Calculated properties

According to DFT-LDA, Pb2CdCl6 (space group P-31m) (remark: doubtful: it includes the strain energy of another functional's geometry) has a formation energy of -1.23 eV/atom.